DFT results

At the LAK level, InAsSb2Se2Te4 [Imm2] (remark: doubtful: it includes the strain energy of another functional's geometry) shows an excess enthalpy over a mechanical mixture of Imm2 InSbSeTe<sub>2</sub> and Imm2 AsSbSeTe<sub>2</sub> of 40.05 meV atom⁻¹.